DFT results

At the r2SCAN+rVV10 level, LaNi6Pt4Y in Immm (remark: doubtful: it includes the strain energy of another functional's geometry) shows an energy of mixing from YPt2Ni3 and LaPt2Ni3 in the P6/mmm structure of 4.102 meV/atom.